First-principles data

1. WMoS2Se2 [P-6m2], +1% biaxial strain in the (0001) plane: PBE+D3(BJ) (remark: without LO-TO splitting) maximum zone-center phonon frequency (no LO-TO splitting) 419 cm^-1
2. CdSe₂Te₂Zn₃ [Pm], at 1 GPa: r2SCAN distance from zinc to the furthest atom in its first coordination sphere 2.642 Å, change in cell volume -1.804 %
3. Pb5Sn5S6Te4 [Cm]: PET-OMAD-S (machine-learned potential) (remark: without LO-TO splitting) maximum zone-center phonon frequency (no LO-TO splitting) 202 cm^-1
4. BF₄InTe [F-43m]: PBEsol atomic volume 15.1 Å^3/atom